DFT results

We ran HSEsol on the H–Sr complex (H_i–Sr_La) in rhombohedral LaAlO3 (minimum-energy configuration at every charge state) (remark: rough, as the host's stress is far from linear; depends on the cell's size; not checked against measurements) and found that its pressure coefficient of the (+1/0) transition level relative to the valence band maximum is -7 meV/GPa and its ∂(E_CBM − ε(+1/0))/∂P is -4 meV/GPa.

We ran HSE06 on the Na–S complex (Na_i–S_O) in quartz (SiO2) (P3221, #154) (minimum-energy configuration at every charge state) (remark: depends on the cell's size; not checked against measurements) and found that its pressure coefficient of the (0/-1) transition level relative to the valence band maximum is 20 meV/GPa and its ∂(E_CBM − ε(0/-1))/∂P is 85 meV/GPa.